{"formula": "(0001)-oriented ErOs2 surface", "sg": "#194", "case": "outermost layer Os, subsurface Er and, on the other side, outermost layer Er, subsurface 3 Os", "xc": "r2SCAN", "γ_avg [J/m²]": 2.38, "average of the principal surface stresses (mean of both faces, tension positive) [N/m]": 1.1}
{"formula": "(11-1)-oriented AsTeSe4 surface", "sg": "#12", "case": "outermost layer AsTe, subsurface Se and, on the other side, outermost layer Se, subsurface Se and Se", "xc": "r2SCAN+rVV10", "γ_avg [J/m²]": 0.28, "average of the principal surface stresses (mean of both faces, tension positive) [N/m]": -1.2}
{"formula": "(0001)-oriented SrCa2LaAu4 surface", "sg": "#166", "case": "outermost layer Sr, subsurface Au and, on the other side, outermost layer Au, subsurface Ca", "xc": "r2SCAN", "γ_avg [J/m²]": 0.67, "average of the principal surface stresses (mean of both faces, tension positive) [N/m]": 1.1}
{"formula": "(001)-oriented Fe2MnGe surface", "sg": "#123", "case": "outermost layer 2 Fe, subsurface MnGe and, on the other side, outermost layer MnGe, subsurface 2 Fe", "xc": "r2SCAN", "γ_avg [J/m²]": 1.88, "average of the principal surface stresses (mean of both faces, tension positive) [N/m]": 1.4}
{"formula": "(0001)-oriented Sc4RuCu2Ga surface", "sg": "#166", "case": "outermost layer Cu, subsurface Sc and, on the other side, outermost layer Sc, subsurface Ru", "xc": "r2SCAN", "γ_avg [J/m²]": 1.57, "average of the principal surface stresses (mean of both faces, tension positive) [N/m]": 1.3}
{"formula": "(021)-oriented Dy3Fe2Si3 surface", "sg": "#63", "case": "outermost layer Si, subsurface Dy, Fe and Dy and, on the other side, outermost layer Dy, subsurface Si, Si and DyFe", "xc": "r2SCAN", "γ_avg [J/m²]": 1.45, "average of the principal surface stresses (mean of both faces, tension positive) [N/m]": 0.3}
{"formula": "Ca3Ga2Si3O12", "sg": "Ia-3d", "case": "(110) surface, ending in half a plane of O over 2 O and, on the other side, ending in half a plane of O over Ga2O2", "xc": "r2SCAN", "γ_avg [J/m²]": 1.64, "energy of occupied surface states above the valence band maximum [eV]": 1.59, "energy of the lowest unoccupied surface state below the CBM [eV]": 0.36, "average of the principal surface stresses (mean of both faces, tension positive) [N/m]": -1.0}
{"formula": "Zr2TiAg", "sg": "P4/mmm", "case": "(001) surface, ending in Zr over Ti and, on the other side, ending in Ag over Zr", "xc": "r2SCAN", "γ_avg [J/m²]": 1.36, "average of the principal surface stresses (mean of both faces, tension positive) [N/m]": 1.3}
{"formula": "(100)-oriented Li2Ca surface", "sg": "#227", "case": "outermost layer Ca, subsurface 2 Li and, on the other side, outermost layer 2 Li, subsurface Ca", "xc": "r2SCAN", "γ_avg [J/m²]": 0.56, "average of the principal surface stresses (mean of both faces, tension positive) [N/m]": 0.2}
{"formula": "(111)-oriented zinc blende cobalt mononitride surface", "case": "outermost layer Co, subsurface N and, on the other side, outermost layer N, subsurface Co", "xc": "r2SCAN", "γ_avg [J/m²]": 1.40, "average of the principal surface stresses (mean of both faces, tension positive) [N/m]": 3.1}
{"formula": "(110)-oriented Sr2MnSi2O7 surface", "sg": "#113", "case": "outermost layer SiO, subsurface 2 O and, on the other side, outermost layer Sr, subsurface 2 O", "xc": "r2SCAN+U", "γ_avg [J/m²]": 1.17, "energy of occupied surface states above the valence band maximum [eV]": 0.17, "energy of the lowest unoccupied surface state below the CBM [eV]": 0.65, "average of the principal surface stresses (mean of both faces, tension positive) [N/m]": -0.1}
{"formula": "(001)-oriented monoclinic perovskite bismuth manganite surface", "sg": "#15", "case": "outermost layer half a layer of O, subsurface BiO and, on the other side, outermost layer half a layer of O, subsurface Mn", "xc": "r2SCAN", "γ_avg [J/m²]": 1.12, "average of the principal surface stresses (mean of both faces, tension positive) [N/m]": 0.6}
{"formula": "(111)-oriented Ho4NiGa12 surface", "sg": "#229", "case": "outermost layer 3 Ga, subsurface Ho4Ga6 and, on the other side, outermost layer Ni, subsurface 3 Ga", "xc": "r2SCAN", "γ_avg [J/m²]": 1.18, "average of the principal surface stresses (mean of both faces, tension positive) [N/m]": 2.1}
{"formula": "(01-12)-oriented LaY2ScSe6 surface", "sg": "#146", "case": "outermost layer 2 Se, subsurface La and, on the other side, outermost layer Se, subsurface Se and Y", "xc": "r2SCAN+rVV10", "γ_avg [J/m²]": 0.60, "average of the principal surface stresses (mean of both faces, tension positive) [N/m]": 0.3}
{"formula": "(100)-oriented NbCoB2 surface", "sg": "#62", "case": "outermost layer 2 Co, subsurface Nb and, on the other side, outermost layer Nb, subsurface B", "xc": "r2SCAN", "γ_avg [J/m²]": 3.20, "average of the principal surface stresses (mean of both faces, tension positive) [N/m]": 2.6}
{"formula": "(041)-oriented TaPtTe5 surface", "sg": "#63", "case": "outermost layer Te, subsurface Te, PtTe (out of PtTe2), Ta, Te, Te and Te and, on the other side, outermost layer Te, subsurface Te (out of PtTe2), Ta, Te and Te", "xc": "r2SCAN+rVV10", "γ_avg [J/m²]": 0.31, "average of the principal surface stresses (mean of both faces, tension positive) [N/m]": 0.2}